Computed values

| Compound | Symmetry | Theory | Remark | Result |
|---|---|---|---|---|
| Ga$_{3}$Y | Pm$\bar{3}$m | r²SCAN | the crystal is unstable | energy given off on taking up solid Mg 1.48 eV per Mg atom |
| Al$_{5}$Ni$_{2}$Hf | I4/mmm | r²SCAN | - | energy given off on taking up solid Mg 0.00 eV per Mg atom; mass that the first step takes up as Mg 0.0 % |
| Ga$_{4}$InAs$_{4}$P | R3m | r2SCAN+rVV10 | the crystal is unstable | energy given off on taking up solid Mg 0.95 eV per Mg atom |
| Pr₂InH₂ | I4/mmm | r²SCAN | - | energy given off on taking up solid Mg 0.22 eV per Mg atom; mass that the first step takes up as Mg 6.1 % |